Computed values

Compound	Symmetry	System	Method	Remark	E<sub>f</sub> [eV atom⁻¹]	lab value
BaMn2Al2	I4/mmm	-	PBEsol	-	0.3	-
IrCoNi2Al4	Amm2	-	r2SCAN	doubtful: it includes the strain energy of another functional's geometry	-0.7	-
Sb<sub>2</sub>Ga<sub>3</sub>As<sub>5</sub>	Imm2	-	HSE06	-	-0.2	-
AgNiF<sub>4</sub>	Cmmm	-	SCAN+rVV10	-	-1.8	-
PdFeSc<sub>4</sub>	P4/mmm	-	r2SCAN	doubtful: it includes the strain energy of another functional's geometry	-0.3	-
Hf2Cr	C2/m	-	PBEsol	-	0.1	-
BeCaSbH	P3m1	-	HSE06	-	-0.6	-
SnAgScS<sub>4</sub>	Imma	-	AM05	doubtful: it includes the strain energy of another functional's geometry	-0.9	-
Al<sub>3</sub>InP<sub>3</sub>As	P3m1	-	vdW-DF	doubtful: it includes the strain energy of another functional's geometry	-0.6	-
ZrPb2	Fddd	-	SevenNet-l3i5 (machine-learned potential)	-	-0.1	-
AgCuF3	Pm-3m	-	r2SCAN	-	-1.5	-
AgCu<sub>4</sub>Pd	F-43m	-	PBEsol	-	0.0	-
TaTe<sub>2</sub>	R-3m	-	HSE06+D3(BJ)	-	-0.4	-
Au<sub>2</sub>Ta<sub>2</sub>C	R-3m	-	BEEF-vdW	-	-0.3	-
NiBeMg<sub>5</sub>S<sub>8</sub>	Immm	-	r2SCAN	-	-1.2	-
InTl<sub>2</sub>Br<sub>4</sub>Cl	I4mm	-	PBEsol	-	-1.0	-
Al<sub>6</sub>Ni<sub>2</sub>CoRu	P3m1	-	r2SCAN	-	-0.5	-
Pt<sub>3</sub>Fe<sub>2</sub>Mn<sub>5</sub>	P4/mmm	-	PBEsol	-	-0.1	-
FeBa<sub>2</sub>F<sub>6</sub>	I4/mmm	moments aligned ferromagnetically	r2SCAN-L	doubtful: it includes the strain energy of another functional's geometry	-3.4	-
Ni<sub>5</sub>Pt<sub>6</sub>Co	Immm	-	PBEsol	-	-0.1	-
AgNaKRbF<sub>6</sub>	F-43m	-	r2SCAN	-	-2.3	-
GaCuPtSc	F-43m	-	r2SCAN	-	-0.8	-
NbAl3	Pm-3m	-	rSCAN	doubtful: it includes the strain energy of another functional's geometry	-0.3	NbAl3 (I4/mmm): formation enthalpy -0.308 eV/atom (298 K)
GaNiMg	I4mm	-	HSE06	doubtful: it includes the strain energy of another functional's geometry	-0.3	-